First-principles data

* α-GaN, $\mathrm{B_{Ga}}$-$\mathrm{Cd_{Ga}}$ pair, charge 0, spin 1/2, about C1 symmetry, nucleus: Ga with 4 N at 1.93 to 2.00 Å, 4.39 Å from the atom with the most spin: DD-PBE0 on HSE06 geometries (remark: the isotropic part lacks core polarization) ⁶⁹Ga isotropic hyperfine coupling 3.91 MHz, axial hyperfine coupling constant b of ⁶⁹Ga (with A∥ = a + 2b) 7.16 MHz
* β-Ga$_2$O$_3$ in C2/m, $\mathrm{Li_{Ga}}$-$\mathrm{Sn_{Ga}}$ pair, charge 0, spin 1/2, on the Ga site with 6 O at a mean 2.00 Å and the Ga site with 6 O at a mean 2.00 Å, about C1 symmetry, nucleus: Ga with 4 O at 1.81 to 1.90 Å, 1.9 Å from the atom with the most spin: PBEsol on HSE06 geometries (remark: the isotropic part lacks core polarization) ⁶⁹Ga isotropic hyperfine coupling -70.9 MHz, axial hyperfine coupling constant b of ⁶⁹Ga (with A∥ = a + 2b) 2.19 MHz